DFT results

Calculations on Hg2Zn6S7Se (P3m1, trigonal) with HSE06 yield an electron effective mass of 0.17 electron masses.

With r²SCAN, we obtain for InAl7As7P (Cm, monoclinic) (P = 2 GPa) (remark: doubtful) an electron effective mass of 0.32 electron masses.

With r²SCAN, we obtain for PbZrO3 (R-3, rhombohedral) an electron effective mass of 1.01 electron masses.

Calculations on Bi2Si2O7 (Fd-3m, cubic) with PBEsol yield an electron effective mass of 0.37 electron masses.

With rVV10, we obtain for HfZrS4 (P-3m1, trigonal) an electron effective mass of 0.80 electron masses.

Calculations on Cu2CaSiTe4 (I-42m, tetragonal) with r²SCAN yield an electron effective mass of 0.57 electron masses.

Calculations on SrYKSe3 (Cmcm, orthorhombic) with r²SCAN yield an electron effective mass of 0.63 electron masses.

Calculations on B6P3AsSb2 (P3m1, trigonal) with HSE06 yield an electron effective mass of 0.33 electron masses.